| Compound | Symmetry | Case | Theory | Volume per atom [Å³ per atom] |
|---|---|---|---|---|
| AuInO2 | R-3m | - | DFT-LDA | 14 |
| SrZn2Ge2 | I4/mmm | at 1.5 GPa | BLYP | 22 |
| Sn2Ge3Si7 | Cm | -1.5% strain applied along the [001] axis | PET-MAD-S 1.6 (machine-learned potential) | 23 |
| ReSSe | P-3m1 | - | PBE+D3(BJ) | 18 |